Computed values

Ti-Fe-Pt compound TiFePt2 [No. 123], substitutional ruthenium on the iron site, 1 out of 8 / r2SCAN+rVV10 (remark: doubtful) / substitution energy -0.24 eV
Zr3Ni [Cmcm] / r²SCAN / lattice parameter a 3.237 Å / b-axis length 10.72 Å / lattice parameter c 9.178 Å / crystallographic density Dx 6.929 g/cm^3 / mean nearest-neighbour distance 2.624 Å / closest atom–atom distance 2.618 Å
Hf2ZrNi [P4/mmm], (110) surface, 4.5 Å film / mBEEF (remark: doubtful: it includes the strain energy of another functional's geometry) / E_surf 1.58 J/m^2
AgCuCdGeSe4 [No. 82], substitutional gold on the silver site, 1 out of 4 / r²SCAN / substitution energy 0.57 eV
Zn-Au-Ag compound ZnAuAg3 [No. 8] / PBEsol / volume per atom 16.2 Å³ per atom
Zr-Pt-Au-Al compound Zr3Pt2AuAl3 [No. 157], substitutional iron on the platinum site, 1 out of 6 / r²SCAN / substitution energy 2.74 eV
HfZr3CN3 [No. 99] / PBEsol / D(E) averaged from about 0.4 eV below to about 0.4 eV above EF 0.290 states/eV per atom
Sc-Ni-Al compound Sc2NiAl, film, in (110) orientation,, ~9 Å thick / PBEsol / electron work function 3.76 eV
Pt-Ag compound Pt2Ag5 [No. 12], (0 0 1) facet, slab thickness = 12.4 Å / r²SCAN / electron work function 4.13 eV
ordered TaMoS0.5Se3.5 [No. 6] / HSE06+D3(BJ) / D(E) averaged from about 0.4 eV below to about 0.4 eV above EF 0.351 states/eV per atom
Ca-Pd-Au-Ag compound Ca4PdAu2Ag [No. 166] / PBEsol / D(E) averaged from about 0.4 eV below to about 0.4 eV above EF 0.536 states/eV per atom
scandium aluminum oxide Sc9Al3O2 [No. 164] / PBEsol / compression modulus 92 GPa
ordered Hf0.5Ti0.5MoN [No. 6], neutral interstitial hafnium, periodic cell with 24 atoms / r2SCAN+SOC (remark: doubtful: the average over energy may be far from the value at the Fermi level itself, and can even change the other way) / D(E) averaged from about 0.4 eV below to about 0.4 eV above EF 0.462 states/eV per atom
Mg-Sc-Zn compound Mg2ScZn [No. 99], (1 1 0) facet, slab thickness = 8.9 Å / r²SCAN (remark: doubtful) / D(E) averaged from about 0.2 eV below to about 0.2 eV above EF 0.706 states/eV per atom
molybdenum aluminum sulfide Mo4AlS8 [No. 119] / LDA / D(E) averaged from about 0.4 eV below to about 0.4 eV above EF 0.522 states/eV per atom / largest on-site spin moment 0.000 Bohr magnetons
cubic Laves phase TaCr2, substitutional manganese on the chromium site, 1 out of 16 / PBEsol / D(E) averaged from about 0.4 eV below to about 0.4 eV above EF 1.111 states/eV per atom
lutetium scandium hafnium oxide LuScHfO5 [No. 36], substitutional zirconium on the hafnium site, 1 out of 4 / r2SCANh / calculated largest Eg near the Fermi energy 6.081 eV / calculated gap between the highest occupied and lowest unoccupied levels 6.081 eV
TiSnS4 [Pnc2], In substituting for Sn, 1 in 4 / PBEsol / substitution energy 0.18 eV
Cd6TeSe5 [No. 1] / bond-order (force field) / Voigt–Reuss–Hill shear modulus 20.41 GPa / Young's modulus E in the Hill approximation 54.96 GPa / frequency of the highest optical mode at Γ in the computed cell 243.8 1/cm / ΔH_mix relative to CdTe (P3121) and CdSe (P3121) 15.00 meV atom⁻¹ / νH 0.346 / speed of sound (longitudinal, polycrystalline) 3.671 km s⁻¹
hafnium ruthenium silicide HfRu2Si2 [No. 139], substitutional germanium on the silicon site, 1 out of 10 / rev-vdW-DF2 / D(E) averaged from about 0.4 eV below to about 0.4 eV above EF 0.400 states/eV per atom
Zr-Ru-Bi compound Zr6RuBi2 [No. 157], neutral ruthenium-on-bismuth antisite defect, 27 atoms per supercell, pure elements as reference / vdW-DF2 (remark: doubtful: it includes the strain energy of another functional's geometry) / E_form -0.24 eV
RhSi2 [C2/m], Co substituting for Rh (site 2 of 2), 1 in 12 / r²SCAN / substitution energy 0.58 eV
NbNiAs [Pnma], (001) surface, 14.4 Å film / HSE06 (remark: doubtful: it includes the strain energy of another functional's geometry) / E_surf 1.99 J/m^2
PtSTe [No. 12], neutral oxygen interstitial defect, periodic cell with 36 atoms / BEEF-vdW / D(E) averaged from about 0.4 eV below to about 0.4 eV above EF 0.251 states/eV per atom